{"compound": "AlTiTa", "space_group": "P4/nmm", "method": "DFT-r2SCAN", "ρ_calc [g/cc]": 8.312, "average distance from each atom to its closest neighbor [Å]": 2.777, "lattice parameter a [Å]": 3.324, "c [Å]": 9.249, "Al-site bond length averaged over the 13 nearest neighbours [Å]": 2.967}
{"compound": "In₂AlNSb₂", "space_group": "P3m1", "method": "DFT-r2SCAN", "ρ_calc [g/cc]": 5.481, "average distance from each atom to its closest neighbor [Å]": 2.380, "lattice parameter a [Å]": 4.168, "c [Å]": 10.35, "N-site bond length averaged over the 4 nearest neighbours [Å]": 2.307}
{"compound": "Ga2O3", "space_group": "C2/m", "method": "DFT-PBEsol", "ρ_calc [g/cc]": 5.646, "average distance from each atom to its closest neighbor [Å]": 1.886, "lattice parameter a [Å]": 15.46, "b lattice parameter [Å]": 3.020, "c [Å]": 8.437, "conventional unit cell angle β [deg]": 122.9, "observed": "Ga2O3 (α, R-3c): density = 6.4 g/cm³"}
{"compound": "LaSc₃S₄", "space_group": "Pm3̄m", "system": "-1.5% biaxial strain in the (001) plane", "method": "DFT-r2SCAN", "ρ_calc [g/cc]": 4.249, "average distance from each atom to its closest neighbor [Å]": 2.681, "shortest S nearest-neighbour distance [Å]": 2.681, "longest S bond length in the first coordination shell [Å]": 2.732, "lattice strain Δd/d0 of the (001) planes [%]": 0.393}
{"compound": "K₂AcLaO₄", "space_group": "P2/m", "method": "DFT-r2SCAN", "ρ_calc [g/cc]": 5.446, "average distance from each atom to its closest neighbor [Å]": 2.584, "lattice parameter a [Å]": 6.560, "b lattice parameter [Å]": 3.785, "c [Å]": 6.614, "conventional unit cell angle β [deg]": 109.3}
{"compound": "Cs₂AuBr", "space_group": "R3̄m", "method": "DFT-HSE06", "ρ_calc [g/cc]": 4.432, "average distance from each atom to its closest neighbor [Å]": 3.692, "lattice parameter a [Å]": 5.228, "c [Å]": 25.77, "Br-site bond length averaged over the 6 nearest neighbours [Å]": 3.680}
{"compound": "Sn5SSe2Te2", "space_group": "R3m", "method": "DFT-r2SCAN", "ρ_calc [g/cc]": 5.918, "average distance from each atom to its closest neighbor [Å]": 2.936, "lattice parameter a [Å]": 4.315, "c [Å]": 54.22, "Sn-site bond length averaged over the 6 nearest neighbours [Å]": 3.087}
{"compound": "GeSn₄SeTe₄", "space_group": "I4mm", "method": "DFT-r2SCAN", "ρ_calc [g/cc]": 6.142, "average distance from each atom to its closest neighbor [Å]": 2.901, "lattice parameter a [Å]": 4.417, "c [Å]": 31.51, "Ge-site bond length averaged over the 6 nearest neighbours [Å]": 3.116}
{"compound": "Pb4Se2TeS", "space_group": "Cm", "method": "DFT-HSE06", "ρ_calc [g/cc]": 7.956, "average distance from each atom to its closest neighbor [Å]": 3.027, "lattice parameter a [Å]": 14.57, "b lattice parameter [Å]": 4.387, "c [Å]": 7.599, "conventional unit cell angle β [deg]": 99.84}
{"compound": "HfIrPdIn", "space_group": "F4̄3m", "method": "DFT-r2SCAN", "ρ_calc [g/cc]": 14.23, "average distance from each atom to its closest neighbor [Å]": 2.820, "lattice parameter a [Å]": 6.513, "Pd-site bond length averaged over the 8 nearest neighbours [Å]": 2.820}
{"compound": "SrAuSb", "space_group": "P6̄m2", "method": "DFT-r2SCAN", "ρ_calc [g/cc]": 7.847, "average distance from each atom to its closest neighbor [Å]": 2.975, "lattice parameter a [Å]": 4.673, "c [Å]": 4.547, "Sb-site bond length averaged over the 3 nearest neighbours [Å]": 2.698}
{"compound": "TiMo", "space_group": "Imma", "method": "DFT-r2SCAN", "ρ_calc [g/cc]": 7.476, "average distance from each atom to its closest neighbor [Å]": 2.667, "lattice parameter a [Å]": 3.169, "b lattice parameter [Å]": 4.468, "c [Å]": 9.026, "Ti-site bond length averaged over the 14 nearest neighbours [Å]": 2.936}
{"compound": "AlCo₆P₄", "space_group": "P6̄m2", "method": "DFT-r2SCAN", "ρ_calc [g/cc]": 6.938, "average distance from each atom to its closest neighbor [Å]": 2.241, "lattice parameter a [Å]": 6.556, "c [Å]": 3.244, "Al-site bond length averaged over the 12 nearest neighbours [Å]": 2.692}
{"compound": "BaMgAg₂Al", "space_group": "Imm2", "method": "DFT-PBEsol", "ρ_calc [g/cc]": 5.552, "average distance from each atom to its closest neighbor [Å]": 2.812, "lattice parameter a [Å]": 4.189, "b lattice parameter [Å]": 4.780, "c [Å]": 12.08, "Al-site bond length averaged over the 5 nearest neighbours [Å]": 2.722}
{"compound": "TaGeSi", "space_group": "P4/mmm", "method": "DFT-r2SCAN", "ρ_calc [g/cc]": 10.20, "average distance from each atom to its closest neighbor [Å]": 2.708, "lattice parameter a [Å]": 3.325, "c [Å]": 8.300, "Ta-site bond length averaged over the 10 nearest neighbours [Å]": 2.734}
{"compound": "In₆As₅Sb", "space_group": "P4̄m2", "method": "DFT-r2SCAN", "ρ_calc [g/cc]": 5.544, "average distance from each atom to its closest neighbor [Å]": 2.668, "lattice parameter a [Å]": 4.378, "c [Å]": 18.52, "In-site bond length averaged over the 4 nearest neighbours [Å]": 2.679}
{"compound": "Y₂Cu₃Zn", "space_group": "R3̄m", "method": "DFT-r2SCAN", "ρ_calc [g/cc]": 6.929, "average distance from each atom to its closest neighbor [Å]": 2.770, "lattice parameter a [Å]": 5.313, "c [Å]": 12.76, "Cu-site bond length averaged over the 12 nearest neighbours [Å]": 2.867}
{"compound": "Na₂PdO₂", "space_group": "Cmc2₁", "method": "DFT-r2SCAN", "ρ_calc [g/cc]": 4.753, "average distance from each atom to its closest neighbor [Å]": 2.150, "lattice parameter a [Å]": 3.024, "b lattice parameter [Å]": 10.23, "c [Å]": 8.329, "mean first-shell distance at the Na site [Å]": 2.327, "observed": "Na2PdO2 (orthorhombic): density = 4.6 g/cm³ (X-ray density, X-ray diffraction)"}
{"compound": "Ag₄TiS₄", "space_group": "I4̄2m", "method": "DFT-PBEsol", "ρ_calc [g/cc]": 5.351, "average distance from each atom to its closest neighbor [Å]": 2.398, "lattice parameter a [Å]": 5.901, "c [Å]": 10.83, "S-site bond length averaged over the 5 nearest neighbours [Å]": 2.468}
{"compound": "CsNa₂As", "space_group": "R3m", "method": "DFT-r2SCAN", "ρ_calc [g/cc]": 2.839, "average distance from each atom to its closest neighbor [Å]": 3.103, "lattice parameter a [Å]": 5.095, "c [Å]": 19.81, "As-site bond length averaged over the 6 nearest neighbours [Å]": 2.987}
{"compound": "cubic spinel CdIn₂O₄", "system": "-0.5% uniaxial strain along [001]", "method": "DFT-HSE06", "ρ_calc [g/cc]": 6.957, "average distance from each atom to its closest neighbor [Å]": 2.181, "shortest Cd nearest-neighbour distance [Å]": 2.200, "longest Cd bond length in the first coordination shell [Å]": 2.200, "mean lateral strain ε_lat [%]": 0.197, "observed": "unstrained CdIn2O4 (spinel, Fd-3m): density = 6.92 g/cm³ (powder)"}
{"compound": "In₂Al₃GaAs₄Sb₂", "space_group": "Cm", "method": "DFT-r2SCAN", "ρ_calc [g/cc]": 4.780, "average distance from each atom to its closest neighbor [Å]": 2.536, "lattice parameter a [Å]": 18.43, "b lattice parameter [Å]": 4.227, "c [Å]": 8.475, "conventional unit cell angle β [deg]": 103.6}
{"compound": "Sr2CdSb2", "space_group": "Cmc21", "method": "DFT-r2SCAN", "ρ_calc [g/cc]": 5.173, "average distance from each atom to its closest neighbor [Å]": 3.070, "lattice parameter a [Å]": 4.770, "b lattice parameter [Å]": 17.95, "c [Å]": 7.965, "Cd-site bond length averaged over the 4 nearest neighbours [Å]": 2.946}
{"compound": "TiW5Sb2", "space_group": "P-4m2", "method": "DFT-r2SCAN", "ρ_calc [g/cc]": 15.13, "average distance from each atom to its closest neighbor [Å]": 2.614, "lattice parameter a [Å]": 5.127, "c [Å]": 5.056, "W-site bond length averaged over the 14 nearest neighbours [Å]": 2.965}